Simulation summary

Formula, Symmetry, System, Functional, Remark, Result
MgZnTeSe, R3m, -, r2SCAN's bands fitted to HSE06's (with spin-orbit coupling), -, "HSE06 band gap of the underlying bands, including spin–orbit coupling 2.25 eV"
tetragonal yttrium pyrogermanate, -, (201)-oriented surface, r²SCAN, perhaps lowered by a distortion, surface energy 1.4 J m-2
Cu2MgSiS4, Pmn21, -, r2SCAN+rVV10, -, "κ_lat along the a axis at 300 K from the phonon Boltzmann equation in r2SCAN 5.55 W m⁻¹ K⁻¹; κ_ph(300 K) parallel to b from the Peierls–Boltzmann equation at the r²SCAN level 4.22 W m⁻¹ K⁻¹; r2SCAN BTE lattice thermal conductivity along c at 300 K 5.15 W m⁻¹ K⁻¹; phonon mean free path at 50% cumulative lattice thermal conductivity at 300 K (BTE, r2SCAN) 137.3 nm; average lattice thermal conductivity κ_L at 300 K without isotope scattering (Boltzmann transport equation, r2SCAN) 5.01 W m⁻¹ K⁻¹; four-phonon scattering fraction for heat-carrying modes at 300 K from the Boltzmann transport equation with r2SCAN 12.0 %"
ScTi₄N₅, I4/m, spin-orbit: if heavy, isotropic Eliashberg theory in r2SCAN, -, isotropic Eliashberg T_c 9.7 K
BaLaCuS3, Pnma, -, HSE06, -, "phonon thermal conductivity along a at 300 K from the BTE with HSE06 force constants 1.71 W m⁻¹ K⁻¹; phononic thermal conductivity κ_ph parallel to the crystallographic b axis at 300 K from the BTE at the HSE06 level 2.28 W m⁻¹ K⁻¹; HSE06 lattice thermal conductivity κ_lat in the c direction at 300 K from the phonon Boltzmann equation 1.61 W m⁻¹ K⁻¹; thermal-conductivity-weighted median phonon mean free path at 300 K from HSE06 BTE calculations 25.3 nm; Tr(κ_L)/3 of the isotope-pure crystal at 300 K from the phonon Boltzmann equation with HSE06 1.87 W m⁻¹ K⁻¹; four-phonon scattering fraction for heat-carrying phonons at 300 K (BTE, HSE06) 5.8 %"
Ca3VN3, Cmcm, -, r²SCAN, -, "degree of cancellation of the positive thermal expansivity contribution by negative-γ phonon modes at T = 300 K (r2SCAN meta-GGA) 0.00 %; direction-averaged CLTE at 300 K (full QHA with r2SCAN) 11.5 10⁻⁶/K; thermoelastic relaxation strength Δ_TE (r²SCAN, T = 300 K) 14.19 parts per thousand"
LuScN₂, R-3m, -, "HSE06, with r2SCAN's spin-orbit correction", -, computed bandgap of the photodiode absorber 0.81 eV
Ag₅Al₆, C2/m, -, r²SCAN, -, elastic shear modulus 41 GPa; Young's modulus of elasticity 108 GPa
Pt₅AlP, P4/mmm, -, r²SCAN, -, mass density 16.40 g/cc; E_compound − E_competing phases -31 meV per atom; cohesive energy E_c 5.72 eV atom⁻¹; DOS at E_F 0.12 per eV per atom
GdFeO3-type BiRhO₃, -, -, r²SCAN, -, total magnetic moment per atom 0.0 μB per atom
Ag₄Au₃, Immm, -, revTPSS, -, average volume per atom 17 Å³ per atom
BaCuSiTe₃, Pc, -, "an optimally tuned hybrid (PBE-based, with a spin-orbit correction)", -, computed difference between the minimum direct gap and the fundamental gap with the optimally tuned hybrid functional 0.12 eV
Sr₄As₂O, I4/mmm, (110)-oriented surface, r²SCAN, -, surface energy 0.6 J m-2
CaSn₂O₅, Pbam, -, HSE06, -, computed direct band gap 4.08 eV
SrPd₄Ga₆, P-6m2, -, r²SCAN, -, bulk modulus 107 GPa
ordered Mg₀.₂₅Zn₀.₇₅O, Cm, -, r2SCAN+rVV10, -, mass density 5.04 g/cc; E_compound − E_competing phases 31 meV per atom; cohesive energy E_c 4.26 eV atom⁻¹